{"compound": "single Rh atom adsorbed on monolayer MoSe2", "method": "r²SCAN+rVV10", "adatom–Se bond length (shortest) at the most stable site [Å]": 2.35, "adsorption height at the most stable site, measured from the clean surface's topmost atom [Å]": 1.23, "Bader charge q in the most favorable site [e]": 0.09, "absolute Hirshfeld spin moment of the adatom at its most stable site [μB]": 0.68}
{"compound": "lone Mn adatom on biaxially stretched single-layer WSe2 (1.5% tensile strain)", "method": "r²SCAN+rVV10", "distance to the closest Se atom at the transition state for the easiest surface hop [Å]": 2.75, "transition-state height above the clean surface's topmost atom, for the lowest-barrier hop [Å]": 2.18, "Bader charge at the saddle point of the lowest-barrier hop [e]": 0.48, "abs(μ_spin) on the adatom (Hirshfeld, easiest-hop saddle) [μB]": 5.24}
{"compound": "Ru on 1L 1T-PtSe2 (one adsorbed atom)", "method": "r²SCAN+rVV10", "adatom–Se bond length (shortest) at the most stable site [Å]": 2.33, "adsorption height at the most stable site, measured from the clean surface's topmost atom [Å]": 1.05, "Bader charge q in the most favorable site [e]": 0.35, "absolute Hirshfeld spin moment of the adatom at its most stable site [μB]": 1.48}